First-principles data

PBEsol on HSE06 geometries gives a Ta substitutional (Ta<sub>Si</sub>) in Si-I (charge -1, spin 1, about Td symmetry, nucleus: Ta with 4 Si at 2.49 Å, part of the defect and with the most spin) a spin density integrated over the atom's Voronoi cell of 0.923 electrons.